Zn3Ag5 [Pm], on the lattice of Au3Ag5 by PBE -> electronic DOS in a window of about ±0.2 eV centered on the Fermi energy 0.303 states/eV per atom